DFT results

The neutral Li interstitial (Li$_{\mathrm{i}}$) in SrBi$_{2}$O$_{6}$ (P6$_{3}$/mcm, No. 193) (36-atom host supercell, chemical potentials taken from the elemental phases) was studied in DFT-r2SCAN, where its formation energy E$_{f}$ equals -2.55 eV.